First-principles data

Q: What does r²SCAN give for HgPb$_5$S$_6$ (space group P$\bar{6}$m2)?
A: The average volume per atom is 31.3 Å³/atom.

Q: What does PBE give for ordered MgGe$_{0.5}$Si$_{0.5}$N$_2$ (space group Pc)?
A: The electron effective mass m* is 0.30 mₑ.